DFT (PBEsol) run on Nb₄Ga₂BC (P312, No. 149) finished: ΔHf = -0.6 eV per atom
r2SCAN meta-GGA run on ordered Mg₀.₂₅Hg₀.₇₅S (R3m, No. 160) finished: ΔHf = -0.6 eV per atom
rMS-RPBEl run on Ni₅MgAs (P4/mmm, No. 123) finished: ΔHf = -0.1 eV per atom
HSE06 hybrid DFT run on TaRh (Pm3̄m, No. 221) (remark: doubtful: it includes the strain energy of another functional's geometry) finished: ΔHf = -0.3 eV per atom
DFT (PBEsol) run on RhNi₂Cu₂Al₅ (P4mm, No. 99) finished: ΔHf = -0.6 eV per atom
DFT (PBEsol) run on ZrWCr4 (Pmma) finished: ΔHf = 0.0 eV per atom
vdW-DF2 run on SnGe₂C (P3m1, No. 156) (remark: doubtful: it includes the strain energy of another functional's geometry) finished: ΔHf = 1.1 eV per atom
DFT-LDA run on Ba₈Cd₃Cu₃Zn₂ (P1, No. 1) (remark: doubtful: it includes the strain energy of another functional's geometry) finished: ΔHf = 0.0 eV per atom
vdW-DF3-opt1 run on Li₃MgRh₄Zn₄ (Cm, No. 8) finished: ΔHf = -0.3 eV per atom
SCAN run on AgIn (P4mm, No. 99), optimized from a Cmm2 structure (remark: doubtful: it includes the strain energy of another functional's geometry) finished: ΔHf = 0.0 eV per atom
BEEF-vdW run on VAg₂ (Immm, No. 71) (remark: not the ground state; doubtful) finished: ΔHf = 0.5 eV per atom
r2SCAN+rVV10 run on Rb₃BiAs₆Se₁₂ (P3̄, No. 147) (remark: doubtful: it includes the strain energy of another functional's geometry) finished: ΔHf = -0.5 eV per atom